Calculated properties

[HSEsol] LiAlTiO4 in Imma: theoretical minimum direct band gap = 4.42 eV, theoretical density = 3.63 g/cc, ΔE vs. competing phases = 35 meV/atom
[r²SCAN] BeAl2SiAs4 in I-4: theoretical minimum direct band gap = 1.50 eV